DFT results

Sc4PSe3 (Pm-3m), +2% biaxial strain in the (111) plane, other dimensions held by GGA-PBEsol (remark: without LO-TO splitting) -> ω_max(Γ) 272 cm-1